First-principles data

We ran TM on Hf3NbC2Si2 (P3m1) (+4.5% uniaxial strain along [1-100], other dimensions held) and found that its DOS within ~0.2 eV of E_F is 0.448 states/eV per atom. When Bi2Na2O2SSe (No. 8) is calculated with DFT-r2SCAN, the hole effective mass (harmonic mean over directions) is 1.105 m_e and the energy relative to the ordered P4mm structure is 0.555 meV/atom. When Co2C (Pnnm) is calculated with r²SCAN+SOC, the DOS within ~0.2 eV of E_F is 0.877 states/eV per atom. When SnMo2Se6 (No. 8) (-2.4% biaxial strain parallel to (001)) is calculated with rev-vdW-DF2, the mean atomic volume is 21.7 Å^3/atom.